{"formula": "ordered Ga₀.₂Al₀.₈P₀.₈As₀.₂", "sg": "R3m, No. 160", "case": "at p = 2 GPa", "xc": "GGA-PBEsol", "atomic volume [A^3/atom]": 20.4}
{"formula": "ScCo₃C", "sg": "Pm3̄m, No. 221", "xc": "MACE-MPA-0 (machine-learned potential)", "G_Hill [GPa]": 76.19, "Young's modulus E in the Hill approximation [GPa]": 199.5, "single-crystal elastic constant C11 [GPa]": 308.3, "single-crystal elastic constant C12 [GPa]": 106.7, "single-crystal elastic constant C44 [GPa]": 63.10, "Poisson's ratio (Hill)": 0.309}
{"formula": "GaBP2", "sg": "P3m1", "case": "-0.8% biaxial strain in the (0001) plane", "xc": "GGA-PBEsol", "a-axis length [angstrom]": 3.460, "cell parameter along the c axis [angstrom]": 5.920, "ρ [g/cm3]": 3.855, "mean nearest-neighbour (NN) spacing [angstrom]": 2.068, "shortest P–X distance (X in the first shell) [angstrom]": 1.973, "first-shell P bond distance (max.) [angstrom]": 2.330}
{"formula": "LaAl₃C₃", "sg": "P6₃/mmc, No. 194", "xc": "GGA-PBEsol", "single-crystal elastic constant C33 [GPa]": 320.8, "single-crystal elastic constant C44 [GPa]": 127.7, "Poisson's ratio (Hill)": 0.185, "speed of sound (longitudinal, polycrystalline) [km s⁻¹]": 8.198, "S-wave velocity of the polycrystalline material [km s⁻¹]": 5.098, "θD from elastic constants [K]": 706.0}